Calculated properties

According to r2SCAN+rVV10, the band of the symmetric N-C stretch of CH3 bonded to N (mixed with the rock of CH3 bonded to N; one mode per cell) at the reacting site before the step O-H* + O-SiMe2(NMe2)* → (O)2SiMe2* + HNMe2 (earlier: SiMe2(NMe2)2 binds at O-H and loses NMe2 as HNMe2) on amorphous SiO2 surface carrying 4.1 × 10¹⁴ OH/cm² (1.5 nm² surface cell) (remark: such values missed their lab check in r2SCAN+rVV10; one small patch, and a learned potential made the glass) has a band position (harmonic approximation) of 965 1/cm.
According to r2SCAN+rVV10, the band of the symmetric C-H stretch of CH3 bonded to Si (3 modes per cell) at the reacting site after the step O-H* + SiMe3(NMe2) → O-SiMe3* + HNMe2 on (OH + H)/Si(100)-(2×1) with one pair on every dimer and all pairs oriented alike along the row (1.2 nm² surface cell) (remark: the product may have lower forms) has a mean harmonic wavenumber weighted by IR intensity of 3012 1/cm, a fundamental frequency in the Morse oscillator model of 2885 1/cm and a harmonic vibrational frequency upon H-to-D isotopic substitution of 2164 1/cm.
According to r2SCAN+rVV10, the band of the O-H stretch of hydrogen-bonded OH bonded to two Hf (one mode per cell) at the reacting site before the step OH* + CF3COOH → O2CCF3* + H2O on hydroxylated m-HfO2(-111) with 2.3 terminal and 2.3 bridging OH groups per nm² (1.3 nm² surface cell) (remark: such values missed their lab check in r2SCAN+rVV10) has a band position (harmonic approximation) of 3112 1/cm and a harmonic vibrational frequency upon H-to-D isotopic substitution of 2270 1/cm.
At the PBEsol at r2SCAN's lattice level, interstitial C in β-Si3N4 (P63/m) (charge +3, Cs symmetry, local vibrational mode: the highest of 3) shows a harmonic wavenumber ν̃ of 1229 1/cm.
According to PBEsol at r2SCAN's lattice, Sc on Si's site next to interstitial C in 4H-SiC (P63mc) (4H polytype, charge -1, Cs symmetry, local vibrational mode: the 2nd highest of 3, mainly a stretch of Si-C) (remark: may lie within the host's longitudinal optical band) has a harmonic wavenumber ν̃ of 958 1/cm.